Computed values

orthorhombic Y4SO5 [P21212] by PBEsol -> highest Γ-point phonon frequency of the simulation cell 582.7 cm⁻¹
PbBr2, sheet by PET-OMat-S (machine-learned potential) -> highest Γ-point phonon frequency of the simulation cell 133.1 cm⁻¹
orthorhombic ZrGe2O6 [C222] by MACE-MPA-0 (machine-learned potential) -> highest Γ-point phonon frequency of the simulation cell 871.1 cm⁻¹
cubic NbLi3Te4 [P-43m] by PBEsol -> highest Γ-point phonon frequency of the simulation cell 377.4 cm⁻¹, Poisson's ratio νH in the Hill approximation 0.342
monoclinic Ca2Br3Cl [Pm] by PET-OMat-S (machine-learned potential) -> highest Γ-point phonon frequency of the simulation cell 210.2 cm⁻¹
B4 MgO by PBE -> highest Γ-point phonon frequency of the simulation cell 533.0 cm⁻¹
monoclinic GaInB2Sb4 [Cm] by r2SCAN -> highest Γ-point phonon frequency of the simulation cell 530.7 cm⁻¹
hexagonal Ba6N2BiSb [P-6m2] by PET-OMAD-S (machine-learned potential) -> highest Γ-point phonon frequency of the simulation cell 445.8 cm⁻¹, energy relative to the composition-weighted average of Ba3NSb and Ba3NBi in their P63/mmc forms 1.067 meV atom⁻¹
tetragonal InScN2 [P4/mmm] by r2SCAN -> highest Γ-point phonon frequency of the simulation cell 526.4 cm⁻¹, energy relative to the composition-weighted average of ScN and InN in their Fm-3m forms 62.60 meV atom⁻¹
triclinic Ge2TiSiN4O2 [P1] by PBEsol -> highest Γ-point phonon frequency of the simulation cell 970.9 cm⁻¹, energy relative to the composition-weighted average of GeSiN2O and GeTiN2O in their P21 forms 16.93 meV atom⁻¹
CuPt-ordered Ga2PAs [R3m] by r2SCAN+rVV10 -> highest Γ-point phonon frequency of the simulation cell 380.8 cm⁻¹
B1 PbSe by PBE -> highest Γ-point phonon frequency of the simulation cell 80.69 cm⁻¹